Simulation summary

formula & symmetry & case & functional & remark & result \\
\hline
CuIn2PS2 & I-4m2 & copper antisite on the indium site & r²SCAN with HSE06 band edges & further charges may be stable & unpaired electrons (charge -1) 1; unpaired electrons (charge -2) 0.00 \\
Nb2Ir2GaSb & I-42d & hydrogen interstitial & r²SCAN with HSE06 band edges & - & transition level above valence band (+1/0) 0.97 eV; transition level below conduction band (+1/0) 0.01 eV \\
Ba2NiO4 & I4/mmm & - & r²SCAN+U & - & nearest neighbours (Ni–O) 1.92 Å; nearest neighbours (Ba–O) 2.71 Å \\
La3CuSiSe7 & P63 & lanthanum antisite on the copper site & r²SCAN+rVV10 with HSE06 band edges & further charges may be stable & unpaired electrons (charge +2) 0.00; unpaired electrons (charge +1) 1 \\
Ba2MgBi2 & Cmc21 & V on Mg's site, in the growth that favours it most & r²SCAN+rVV10 with HSE06 band edges & - & formation energy with Fermi level in mid gap 1.05 eV \\
CaCeGeO5 & C2/c & - & r²SCAN & - & energy above hull 103 meV/atom; cohesive energy 5.89 eV/atom; density 4.70 g/cm³ \\
boron nitride (BN) & - & Zr_i migration, zinc-blende, q = +2 & HSE & this method missed its lab check & migration barrier (in all three dimensions) 3.70 eV \\
cubic gallium(III) antimonide & - & antimony monovacancy & r²SCAN & v_Sb can rearrange into a lower defect; at or just beyond a band edge in HSE06 & transition level above valence band (+3/+1) -0.31 eV \\
carborundum (SiC) & P63mc & diffusion of carbon-site boron via carbon vacancies, 4H, q = +1 & r²SCAN & - & migration barrier (within the (0 0 1) plane) 5.35 eV; top of the highest hop in which the guest moves 4.16 eV; upper bound on the migration barrier (in all three dimensions) 5.97 eV \\
Ba2Sb2O2Se3(001) surface & C2/m & half a layer of Se termination above Sb, Se and O & r²SCAN+rVV10 & - & surface energy 0.45 J/m² \\
hP12-tungsten diboride & P63/mmc & isolated Ge solute atom & r²SCAN & it replaces B; with a chemical potential of -0.25 eV for the replaced atom & heat of solution from its element 2.83 eV \\
wurtzite GaN & P63mc & O on N's site next to Sn on Ga's site & r²SCAN & - & transition level above valence band (+2/0) 1.88 eV \\
ringwoodite (dimagnesium silicate) & - & aluminum on the silicon site & HSE & further charges may be stable & transition level above valence band (0/-1) 1.07 eV; transition level below conduction band (0/-1) 5.92 eV \\
Gd2Si0.75Ge0.25O5 & P21/c & statistically disordered mixed crystal & r²SCAN & - & mixing energy 3.7 meV/atom; interaction parameter 0.159 eV per shared site; net spin moment 0.00 μB/atom; density 6.85 g/cm³; volume above Vegard's law 0.0 % \\
SrZr4Se8(01-12) surface & R-3m & 2 Se termination above SrZr2 & r²SCAN+rVV10 & - & work function 3.92 eV \\
gallium sesquioxide (Ga2O3) & C2/m & He_i migration, β-phase, q = 0 & HSE & - & migration barrier (along [0 1 0]) 0.57 eV \\